{"formula": "ordered Mg₀.₅Cd₀.₅O", "sg": "Pmmn, #59", "xc": "DFT (r2SCAN)", "m_e* [mₑ]": 0.25}
{"formula": "Pb3CdSe4", "sg": "C2/m", "xc": "DFT (r2SCAN)", "remark": "doubtful", "m_e* [mₑ]": 0.22}
{"formula": "ordered GaAs₀.₈Sb₀.₂", "sg": "R3m, #160", "xc": "MGGAC", "m_e* [mₑ]": 0.10}
{"formula": "Rb₄HClBr₂", "sg": "P2/m, #10", "xc": "SCAN+rVV10", "remark": "doubtful", "m_e* [mₑ]": 0.92}
{"formula": "NaCuF₂", "sg": "R3̄m, #166", "xc": "mBEEF", "m_e* [mₑ]": 1.18}
{"formula": "Cs₂AuF", "sg": "R3̄m, #166", "xc": "DFT (PBEsol)", "m_e* [mₑ]": 0.42}
{"formula": "Ba2In2O5", "sg": "P4/mmm", "xc": "DFT (r2SCAN)", "m_e* [mₑ]": 0.22}
{"formula": "KVBr6", "sg": "C2/m", "xc": "DFT (r2SCAN)", "remark": "doubtful", "m_e* [mₑ]": 2.08}
{"formula": "HgInCl", "sg": "F4̄3m, #216", "xc": "DFT (r2SCAN)", "m_e* [mₑ]": 0.58}
{"formula": "BaHfAs₂O₈", "sg": "C2/m, #12", "xc": "DFT (r2SCAN)", "remark": "doubtful", "m_e* [mₑ]": 0.50}
{"formula": "Ba₂BN₂Cl", "sg": "R3̄m, #166", "xc": "DFT (PBEsol)", "m_e* [mₑ]": 0.42}
{"formula": "Ga₂Al₂N₃P", "sg": "Cmm2, #35", "xc": "mBEEF", "m_e* [mₑ]": 0.24}
{"formula": "ordered LiZnAs₀.₂₅P₀.₇₅", "sg": "Cm, #8", "xc": "r2SCAN+D3(BJ)-ATM", "remark": "doubtful", "m_e* [mₑ]": 0.22}
{"formula": "AgCaYF₆", "sg": "P3, #143", "xc": "WC", "m_e* [mₑ]": 0.65}
{"formula": "NaPbCl₃", "sg": "Pm, #6", "xc": "mBJ", "remark": "doubtful", "m_e* [mₑ]": 1.10}
{"formula": "KNaCaSn", "sg": "F-43m", "xc": "TASK", "m_e* [mₑ]": 0.38}
{"formula": "BaSrScTaO₆", "sg": "Cm, #8", "xc": "HLE16", "remark": "doubtful", "m_e* [mₑ]": 0.82}
{"formula": "Ga₂BP₃", "sg": "P3m1, #156", "xc": "revTPSS", "m_e* [mₑ]": 0.36}
{"formula": "Na₅AuO₂Te", "sg": "P4/mmm, #123", "xc": "DFT (r2SCAN)", "m_e* [mₑ]": 0.79}
{"formula": "Ba2SnGeO6", "sg": "P21", "xc": "hybrid DFT (HSE06)", "m_e* [mₑ]": 0.44}
{"formula": "Be₄SO₃", "sg": "Amm2, #38", "xc": "HLE16", "m_e* [mₑ]": 0.56}
{"formula": "CsScMnCl₆", "sg": "P312, #149", "xc": "r2SCAN+rVV10", "remark": "doubtful", "m_e* [mₑ]": 3.96}
{"formula": "YGa₄N₅", "sg": "I4/m, #87", "xc": "DFT (r2SCAN)", "m_e* [mₑ]": 0.27}
{"formula": "AgAlSTe", "sg": "Cc, #9", "xc": "optB86b-vdW", "m_e* [mₑ]": 0.15}